DFT results

Calculations on a Cl atom (bonded to 3 W of the surface) of the adsorbed product of the step TiCl4 → TiCl3* + Cl* on W(110)-(2×1) with 0.5 ML of O in threefold hollow sites (adsorption density 0.88 nm⁻²) with r2SCAN+rVV10 (remark: the product may have lower forms) yield a shortest adsorbate–surface Cl–W distance of 2.48 angstrom, a largest Cl(adsorbate)–W(surface) bond distance of 2.70 angstrom and a z − z(top heavy atom of the adsorbate-free surface) of 0.8 angstrom.